Simulation summary

MnAgAu2S4 in I-42m, No. 121
functional: HSE06 hybrid DFT
formation energy from the elements: -0.06 eV/atom

Zn2ScGa3O8 in R-3m, No. 166
functional: r2SCAN meta-GGA
volume per atom: 10.7 Å³/atom

CdSnO2 in I-42d, No. 122
functional: DFT (PBEsol)
formation energy from the elements: -0.96 eV/atom

Ta2Nb2AsBi3 in Pmm2
functional: PET-OMat-S (machine-learned potential)
lowest q = 0 optical phonon frequency ν_opt (minus sign if imaginary): 39.07 1/cm

ordered Ba0.5Sr0.5TaO3 in P4/mmm, No. 123
functional: HSE06 hybrid DFT
lowest q = 0 optical phonon frequency ν_opt (minus sign if imaginary): 78.49 1/cm

SrScPt2Ga4 in Amm2
functional: r2SCAN meta-GGA
electrical resistivity at 300 K: 44.2 μΩ·cm

Zn2CdS2Se in Cmc21, No. 36
functional: SCAN
remark: doubtful: it includes the strain energy of another functional's geometry
formation energy from the elements: -0.84 eV/atom

YNi4Si in Cmmm, No. 65
functional: DFT (PBEsol)
lowest q = 0 optical phonon frequency ν_opt (minus sign if imaginary): 112.2 1/cm

NaIn2GaI4 in P2/m, No. 10, -0.75% uniaxial deformation along [001]
functional: rev-vdW-DF2
ΔE vs. the undeformed cell: 0.092 meV/atom
longitudinal stress in uniaxial tension (+) or compression (−): -0.095 GPa

RhCd in P213
functional: r2SCAN meta-GGA
volume per atom: 16.8 Å³/atom

ilmenite SnTiO3
functional: DFT (PBEsol)
lowest q = 0 optical phonon frequency ν_opt (minus sign if imaginary): 82.66 1/cm

Li3TbBi2 in P-3m1
functional: DFT-LDA
net magnetic moment μ: 0.97 μB per atom